Computed values

Compound & Space group & Case & Method & Result \\
\hline
LiRhAl2 & Fm-3m & (111) surface & r2SCAN+rVV10 & work function 3.4 eV \\
AlYN2 & Pmc2_1 & - & HSE06 & computed least direct gap 3.31 eV \\
In27AsP26 & F-43m & - & r2SCAN+rVV10 & formation energy -0.4 eV per atom \\
(0001)-oriented Tl2PdAs surface & R3m & - & r2SCAN+rVV10 & surface energy 0.3 J/m² \\
(010)-oriented GaZnAgSe3 surface & Cm & - & r²SCAN & ionization energy 5.8 eV \\
ordered Ga0.5Al1.5O3 & R-3 & - & r²SCAN & shear modulus 145 GPa; Young's modulus 366 GPa \\
Cu16Zn7NiSn8Se24S8 & P1 & - & r²SCAN & largest atomic moment 1.22 μB; magnetisation 0.00 T; lead of parallel spins over the best other order -2 meV per magnetic atom \\
Mn2PbF6 & Pnma & - & r2SCAN+U & magnetic moment 0.0 μB per atom \\
NbBi15Ba8O48 & P312 & - & r²SCAN & formation energy -1.6 eV per atom \\
(31-1)-oriented Rh3Ni2 surface & C2/m & - & r²SCAN & surface energy 2.1 J/m² \\
CuGd2RbSe4 & Cmcm & - & r²SCAN & density 6.00 g/cm³; energy above competing phases -31 meV/atom; cohesive energy 4.59 eV/atom \\
Ni4LaB & P6/mmm & - & r²SCAN & formation energy -0.4 eV per atom \\